At the r²SCAN with semicore states level, an O atom (bonded to 2 In, 1 Ga and 1 Zn at 1.91 to 2.42 Å) in low-density a-InGaZnO₄ (ρ = 5.53 g/cm³) (defect-free, quenched sample 7) (remark: such values missed their lab check; a learned potential made the glass; the sign means little, as η is near 1) shows a ¹⁷O quadrupole coupling C_Q (eQV_zz/h) of -2.72 MHz.